Calculated properties

Q: What does r2SCAN give for Ba₂Mg₃In [R3̄m]?
A: The elastic constant (C11) is 49.4 GPa, the elastic constant (C12) is 17.7 GPa, the elastic constant (C13) is 13.9 GPa, the elastic constant (C33) is 48.6 GPa, the elastic constant (C44) is 15.9 GPa and the elastic constant (C14) is 1.0 GPa.

Q: What does r2SCAN give for Mg3MnS4 [P2/c]?
A: The elastic constant (C11) is 155 GPa, the elastic constant (C12) is 44.7 GPa, the elastic constant (C13) is 43.4 GPa, the elastic constant (C22) is 154 GPa, the elastic constant (C23) is 43.3 GPa and the elastic constant (C33) is 156 GPa.

Q: What does r²SCAN+U give for PbFeO₄ [P2/c]?
A: The elastic constant (C44) is 48.4 GPa, the elastic constant (C55) is 69.7 GPa, the elastic constant (C66) is 76.6 GPa, the elastic constant (C15) is 14.9 GPa, the elastic constant (C25) is -15.5 GPa and the elastic constant (C35) is 1.9 GPa.

Q: What does r2SCAN give for Cr₄GaC₂P [P6̄m2]?
A: The elastic constant (C11) is 226 GPa, the elastic constant (C12) is 102 GPa, the elastic constant (C13) is 78.5 GPa, the elastic constant (C33) is 284 GPa and the elastic constant (C44) is 114 GPa.